DFT results

diffusion of the Ni vacancy along the coincidence interface of Si-terminated NiSi2(111) with N-terminated TiN(111), matched at 7:12 surface cells, rotated by 10.9°, TiN strained by -2.8% and -2.8% by RPBE (remark: the same calculation in r2SCAN missed its lab check; an idealized interface) -> segregation energy from the same defect in bulk NiSi2 (negative if bound) -1.47 eV
diffusion of the pair of substitutional B and a vacancy on Si sites along the Σ3 (111)[1-10] symmetric tilt grain boundary in fluorite NiSi2 by DFT-r2SCAN (remark: not checked against measurements) -> segregation energy from the same defect in bulk NiSi2 (negative if bound) 1.02 eV